{"formula": "gaseous Cu(OH)(dmap)", "case": "name: (1-dimethylamino-2-propoxo)(hydroxo)copper", "xc": "G0W0@ωB97X-D3(BJ)//ωB97X-D3(BJ)", "remark": "not checked against measurements", "binding energy of occupied level 19 (counted from the highest, with levels of like energy grouped) [eV]": 12.9, "binding energy of occupied level 20 (counted from the highest, with levels of like energy grouped) [eV]": 13.3, "binding energy of occupied level 21 (counted from the highest, with levels of like energy grouped) [eV]": 13.4, "binding energy of occupied level 22 (counted from the highest, with levels of like energy grouped) [eV]": 13.5, "binding energy of occupied level 23 (counted from the highest, with levels of like energy grouped) [eV]": 13.6, "binding energy of occupied level 24 (counted from the highest, with levels of like energy grouped) [eV]": 13.6}